compound & symmetry & case & theory & remark & result \\
\hline
Ru (ruthenium) & P6₃/mmc, no. 194 & Co randomly substituted for Ru, 12.0 defects per 100 lattice sites, initialized ferromagnetically, no phonons, orientationally averaged, Mott two-current model without spin mixing & r2SCAN + Kubo-Greenwood on PBEsol geometries & spin mixing could raise it; functionals differ widely on it; this functional tends to overestimate metals' moments & residual electrical resistivity 4.2 μΩ-cm; concentration-normalised residual resistivity of the defects 0.35 μΩ cm per % of sites \\
amorphous Ir36Ta24N40 & - & melt-quenched, atoms at rest & LDA + Kubo-Greenwood on PBEsol geometries & the same calculation in r2SCAN missed its lab check on glasses; the true value may be far higher, owing to localization; some light atoms bonded to each other; its elements have begun to separate, so it may depend on the cell's size; not fully relaxed; a learned potential made the glass & ρ_0 341 μΩ-cm \\
CuAl₂ (copper dialuminide) & I4/mcm, no. 140 & S randomly substituted for Al, Al-site fraction 4%, overall site fraction 2.9/100, no phonons, direction-averaged & r2SCAN + Kubo-Greenwood on PBEsol geometries & many defects may have changed form on relaxing & residual electrical resistivity 26.2 μΩ-cm; concentration-normalised residual resistivity of the defects 9.2 μΩ cm per % of sites \\
Ir (iridium) & Fm3̄m, no. 225 & Re randomly substituted for Ir, defect-to-lattice-site ratio 12.0:100, frozen ions, orientationally averaged & r2SCAN + Kubo-Greenwood on PBEsol geometries & spin-orbit coupling, which is left out, would probably raise it & residual electrical resistivity 15.9 μΩ-cm; concentration-normalised residual resistivity of the defects 1.3 μΩ cm per % of sites \\